Simulation summary

At the DFT-PBEsol level, W₃V₂Ta₂ (R3̄m, No. 166) shows an enthalpy of formation of -0.05 eV atom⁻¹.